Computed values

* amorphous Ta2O5, reaction Ta-O + CH3OH → Ta-OCH3 + H-O of one molecule with one Ta-O bond, mean over 3 typical bonds: r²SCAN+rVV10 (remark: barely checked against measurements; a learned potential made the glass; probably about 0.2 eV too low, to judge by coupled cluster on molecules; the search is unsure in glasses with a metal; at some sites the attacked bond doesn't fully break; a higher saddle may lie on the way; the search may have missed a lower form; at some sites it includes a lasting rearrangement of the glass) E_TS (vs. free gas + empty glass) 1.92 eV
* dissociation of adsorbed SiHCl3 into SiCl3* and H* on Si-terminated WSi2(112) (tetragonal phase) bearing 9.6 CO per nm², in-plane cell area 1.24 nm²: harmonic transition-state theory on rev-vdW-DF2 (remark: this method missed its lab check on clean surfaces' barriers; the layer has a lower arrangement that the search missed; the barrier may be far too high, as the path may not begin at the reactant's lowest pose; the saddle has no imaginary mode on a rigid slab; a structure isn't fully relaxed; the surface itself rearranges; counts from the reactant's rearranged layer; the top may be too high, as its layer is in a higher form than the reactant's; the search may have missed a lower arrangement of the layer; may include a further rebuilding of the surface; the layer is metastable; the saddle is mainly another motion than the bond's breaking; may be too fast, as any rise to the separated fragments isn't counted) log₁₀ of the reaction probability per gas-surface collision at 300 °C, without blocking by the layer -14.1
* amorphous Ga-Zn oxide (Ga:Zn = 1:1), O atom (bonded to 1 Ga and 2 Zn; 3.02 Å from the defect) at an O vacancy holding one H (charge +1; as H on metal; the missing O was bonded to 2 Ga and 1 Zn; nearest metals Ga at 1.8 Å, Zn at 2.0 Å, Ga at 2.8 Å, Ga at 3.5 Å and Ga at 3.6 Å): HSE06 on r²SCAN geometries (remark: such values missed their lab check; a learned potential made the glass; the sign means little, as η is near 1) ¹⁷O quadrupolar coupling constant C_Q 5.05 MHz
* diamond cubic Si (space group Fd-3m), defect pair of a zinc substitutional and interstitial carbon, spin magnetic moments of 0 and 1 μB in charge states 0 and -1, respectively, metastable in charge state 0: r²SCAN (remark: the same atoms are lower as another defect; such values missed their lab check) full width at half maximum of the emission band at 0 K for electron capture at charge 0 0.09 eV, PL FWHM (0 K, hole capture, initial charge -1) 0.09 eV
* monoclinic HfO2 (space group P21/c), Al on Hf's site next to Zr on Hf's site, charge 0, spin 1/2, about C1 symmetry, nucleus: Al with 6 O at 1.85 to 2.12 Å, part of the defect, 2.12 Å from the atom with the most spin: DD-PBE0 on HSE06 geometries (remark: a lower, rearranged state exists; the isotropic part lacks core polarization) a_iso(²⁷Al) -14.4 MHz, axial part b of the aluminum-27 hyperfine interaction (A∥ = A_iso + 2b) 0.83 MHz
* a single Pt adatom at a B step (with a triangular microfacet) of Al(111): GGA-PBEsol (remark: the same calculation in r2SCAN+rVV10 missed its lab check on barriers; the adatom is metastable, as it's lower once it enters or rearranges the surface) hop barrier on the terrace at the top of the step 0.139 eV, diffusion barrier for hopping along the lower step edge 0.504 eV, step-edge crossing barrier for a downward hop, referenced to the adatom at the upper edge 0.623 eV, E_ES (hopping), descent saddle relative to terrace saddle 0.521 eV, step-descent barrier by exchange, from the upper step edge 0.032 eV, Ehrlich–Schwoebel barrier for exchange (step-descent saddle energy minus terrace saddle energy) -0.070 eV
* zircon-type HfSiO4, defect pair of boron replacing silicon and interstitial hydrogen, charge -1, spin 1/2, about C1 symmetry, nucleus: Hf with 8 O at 2.10 to 2.35 Å, 3.41 Å from the atom with the most spin: r²SCAN on HSE06 geometries (remark: this charge is never the stable one; the isotropic part lacks core polarization) Hf-177 isotropic HFCC 27.0 MHz, dipolar ¹⁷⁷Hf hyperfine coupling constant T (A∥ = a_iso + 2T) 1.11 MHz
* wurtzite BeO (space group P63mc), defect pair of lithium replacing beryllium and an oxygen monovacancy, most stable geometry for each charge state: DD-r²SCAN (remark: not checked against measurements) relaxation volume of the defect with charge -1, electron chemical potential at the VBM 2.4 Å^3, V_rel (q = -1, E_F = CBM) -5.7 Å^3, change in formation energy per unit tensile biaxial strain in the (001) plane for charge state -1 with the Fermi level at the valence band maximum -132 meV/%, dE_f/dε for uniaxial stress ∥ [100] (ε > 0 in tension, q = -1, E_F = E_VBM, min. over orientations) -54 meV/%, maximum strain derivative of the defect formation energy over orientations, uniaxial tension along [100], charge state -1, Fermi level at the VBM -41 meV/%
* beta-Ga2O3 (space group C2/m), Ca on Ga's site next to Zn on Ga's site, charge -1, spin 1/2, on the Ga site with 4 O at a mean 1.84 Å and the Ga site with 6 O at a mean 2.00 Å, about C1 symmetry, nucleus: O with 1 Ga at 1.86 Å, 1 Zn at 1.97 Å and 1 Ca at 2.24 Å, with the most spin: DD-PBE0 on HSE06 geometries a_iso(¹⁷O) -60.2 MHz, axial component of the ¹⁷O hyperfine tensor, (A∥ − A_iso)/2 -125 MHz, ¹⁷O quadrupolar coupling constant C_Q -13.0 MHz, net spin within the atom's Voronoi cell 0.817 electrons
* transition state for diffusion of F into the Al-terminated θ-CuAl2(001) surface, fluorine coverage 1.4 nm⁻², connecting the most favorable sites on the surface and at most 2.15 Å beneath it: rev-vdW-DF2 smaller of the two fluorine normal-mode frequencies transverse to the reaction path with the host immobilized 153 1/cm, F vib. freq. (fixed host, higher of 2 modes ⊥ to path) 229 1/cm
* monocation [FeBr2(H2O)4]⁺ in water solution, high-spin octahedral, S = 5/2: B3LYP-D4/C-PCM with no outer waters Fe–Br bond length 2.421 angstrom, min. Fe–water bond length 2.111 angstrom, maximum Fe–O distance to coordinated water 2.178 angstrom
* C diffusion along the Σ19 (331)[1-10] symmetric tilt grain boundary in fcc Cu: GGA-PBEsol (remark: the same calculation in r2SCAN missed its lab check) energy penalty for substitutional occupancy by C relative to its most stable state there 1.21 eV, relative stability of the C interstitial (energy above the lowest-energy C state there) 0.00 eV